Ni at the coincidence interface of Rh(111) with TiN(001), substituting on the most open Rh site, one solute atom per 1.00 nm², matched at 16:11 surface cells, rotated by 4.3°, TiN strained by 2.4% and -0.8% by r2SCAN (remark: not checked against measurements; an idealized interface, with no sites tried inside the TiN) → segregation energy from substitutional solution in bulk rhodium (negative when the solute is bound) 0.07 eV
Ge at the Σ5 (310)[001] symmetric tilt grain boundary in fcc Rh, substituting on the most open Rh site, one solute atom per 0.91 nm² by r2SCAN (remark: this method missed its lab check) → segregation energy from substitutional solution in bulk rhodium (negative when the solute is bound) -0.07 eV